First-principles data

Within DFT-HSE06, N-site F (F_N) (next to 2 Hf and 4 Sc) in Sc5Hf3N8 (space group R-3m, no. 166) (1 out of 16) (remark: doubtful: it includes the strain energy of another functional's geometry) is found to have a substitution energy of 0.55 eV.
Within MACE-MPA-0+D3(BJ) (machine-learned potential), Cs2ScCoBr6 (space group P-3m1) is found to have a lowest optical phonon at the zone centre (negative if imaginary) of 28.08 cm⁻¹.
As measured, bulk V3B2 (P4/mbm) has a band gap of 0 eV (metallic, no gap). Within DFT-HSE06, V3B2(101) (space group P4/mbm, no. 127) (slab thickness = 7.9 Å) is found to have a theoretical band gap of 0.00 eV.
CaBiO2Cl(010) (space group P2_1/m, no. 11) (slab thickness = 6.1 Å) was studied in vdW-DF3-opt1, where its ionization energy equals 5.62 eV.